Computed values

According to r2SCAN, intermetallic La2Cu4InGa3 (space group P-4m2) has a unscreened plasma energy of free electrons of 4.81 eV, a least unscreened plasma energy over polarisations of 4.07 eV, a lowest plasmon of 12.92 eV, a plasmonic quality −ε1/ε2 at 633 nm of 0.29, a sunlight absorbed by an opaque piece of 38 % and a daylight through a 10 nm film of 33 %.